## Si(001)-(2×1) surface terminated with hydrogen except at the reaction site, band of the Si-Cl stretch of Cl bonded to Si (one mode per cell) at the reacting site after the step SiH2Cl2(g) → SiH2Cl* + Cl* (at neighbouring atoms of two dimers in one row (bare Ge and bare Ge)), supercell cross-section 2.4 nm²
r2SCAN+rVV10 results
remark: the product may have lower forms
d<sub>avg</sub> of the bonds involved in the stretching mode: 2.050 Å
Cartesian interatomic force constant along the bond: 15.3 eV/Å²

## trimethylsilylated amorphous SiO<sub>2</sub> (2.1 OSiMe3 nm⁻², 2.1 OH nm⁻²), band of the antisymmetric C-H stretch of CH3 bonded to Si (18 modes per cell), supercell cross-section 1.5 nm²
rev-vdW-DF2 results
remark: one small patch, and a learned potential made the glass
d<sub>avg</sub> of the bonds involved in the stretching mode: 1.103 Å